Computed values

## ordered PbS0.5Se0.5, two-dimensional crystal, +0.8% equibiaxial in-plane strain
DFT (PBEsol) results
remark: doubtful
electron effective mass: 0.14 electron masses

## Sn2MgO3 (space group No. 31), biaxially strained by +1% in the (001) plane
hybrid DFT (HSE06) results
electron effective mass: 0.46 electron masses

## Na2CdBr4 (space group No. 65), uniaxially strained by -2.25% along [001], zero transverse strain
hybrid DFT (HSE06) results
electron effective mass: 0.37 electron masses

## CaGe2S3 (space group No. 164)
DFT (r2SCAN) results
electron effective mass: 0.26 electron masses

## ordered Ga0.875Al0.125Te0.25Se0.75 (space group No. 156)
r²SCAN+D3(BJ) results
electron effective mass: 0.43 electron masses

## rhombohedral bismuth ferrite
DFT (r2SCAN) results
electron effective mass: 3.77 electron masses

## ordered Mg0.5Zn0.5S0.875Se0.125 (space group No. 156)
mBJ results
electron effective mass: 0.30 electron masses

## BaCdAsF (space group No. 129), uniaxially strained by +1.5% along [001]
DFT (PBEsol) results
electron effective mass: 0.25 electron masses